4H-silicon carbide, W substituting for Si (W_Si), 4H, Si(k) site, charge state +1, 1 unpaired electron by r2SCAN meta-GGA (remark: rough, as its electronic state depends on the k-points) => on-site IFC of W (softest axis) 23.8 eV/Å², middle eigenvalue of the on-site force-constant matrix of W 28.7 eV/Å², W self-force constant along the stiffest principal axis 39.7 eV/Å²